DFT results

When AlB4N5 (space group I-4, #82) (+3% biaxial strain parallel to (001)) is calculated with PET-MAD-S 1.6 (machine-learned potential), the energy relative to the unstrained cell is 23.91 meV/atom and the mean in-plane stress, positive in tension is 18.04 GPa.